[DD-PBE0 on HSE06 geometries] o-HfO₂ (Pca2₁, orthorhombic), complex formed by O-site F and Hf-site Al, charge -1, spin 1/2, on the O site with 3 Hf at a mean 2.10 Å, about C1 symmetry, nucleus: Hf with 6 O at 2.05 to 2.38 Å and 1 F at 2.47 Å, with the most spin (remark: hardly checked against measurements for such a metal; this charge is never the stable one; the electron may be partly the host's own; the orbital term is left out, and may be large; the isotropic part lacks core polarization): A_iso(¹⁷⁷Hf) = 17.4 MHz, axial part (A∥ − A_iso)/2 of the ¹⁷⁷Hf hyperfine tensor = 6.71 MHz